crystal & space group & system & method & remark & result \\
\hline
VCr2 & Fd-3m, #227 & - & DFT (PBEsol) & - & volume 12.1 Å3/atom \\
ordered InSe0.5S0.5 & P4/mmm, #123 & (1+1) SL & hybrid DFT (HSE06) & - & computed E_g 0.00 eV \\
Sc2HfIn & P4/mmm & - & hybrid DFT (HSE06) & - & heat of formation -0.27 eV atom⁻¹ \\
Mn2CoIrPt4 & P4/mmm & 2 + 2 superlattice & hybrid DFT (HSE06) & not the ground state & magnetic moment 1.40 μB/atom \\
BaCa2Mg & P4mm, #99 & - & MACE-MPA-0 (machine-learned potential) & - & c44 15.48 GPa; isotropic Poisson ratio (VRH) 0.272; longitudinal sound velocity v_l (polycrystalline) 3.460 km s⁻¹; S-wave velocity of the polycrystalline material 1.935 km s⁻¹; elastic Debye temperature θ_D 184.7 K \\
Ca2Pb2AsP & P4mm, #99 & - & DFT-LDA & - & c33 85.64 GPa; c44 21.32 GPa; ω_max(Γ) of the simulation cell 313.2 cm⁻¹; isotropic Poisson ratio (VRH) 0.266; longitudinal sound velocity v_l (polycrystalline) 3.617 km s⁻¹; S-wave velocity of the polycrystalline material 2.043 km s⁻¹ \\
Ni2AsSe2 & - & 2D form, two monolayers in the same orientation, selenium above arsenic & DFT (r2SCAN) & - & work function φ 5.37 eV \\
Cs3Rb3TeSe5 & P31m & 1 + 1 superlattice & DFT (PBEsol) & - & optical absorption threshold at 10 per micron 2.489 eV; optical reflectance for 589 nm light 19.24 %; optical constant n at 589 nm 2.561; imaginary refractive index (589 nm) 0.065; optical constant n at 193 nm 1.403; imaginary refractive index (193 nm) 0.811 \\
TiCo3 & I4/mmm, #139 & - & PBEsol+DMFT & - & long-time d-shell moment in the paramagnet (maximum over sites) 0.389 μ_B; maximum instantaneous local moment of a d shell 1.615 μ_B; mass enhancement m*/m 1.595 \\
SrCaMgH6 & P3m1, #156 & (1+1) SL & hybrid DFT (HSE06) & - & volume 11.3 Å3/atom \\
YbPdPtPb & P4/mmm & 2 + 2 superlattice & rVV10+SOC & - & heat of formation -0.51 eV atom⁻¹ \\
CdZn5S6 & R3 & - & PET-OMAD-S (machine-learned potential) & - & volume 20.1 Å3/atom \\
Cs2TeSeS4 & P1, #1 & - & DFT (r2SCAN) & doubtful & reciprocal of the direction-averaged inverse hole effective mass 0.968 m0 \\
LaAlY2Ag4 & P4/mmm, #123 & (1+1) SL & PET-OMat-S (machine-learned potential) & - & heat of formation -0.21 eV atom⁻¹ \\
Ti6NiPt & F4132, #210 & (2+2) SL & DFT (PBEsol) & - & heat of formation -0.44 eV atom⁻¹ \\
TaNbPt & Fmmm & - & hybrid DFT (HSE06) & - & volume 17.5 Å3/atom \\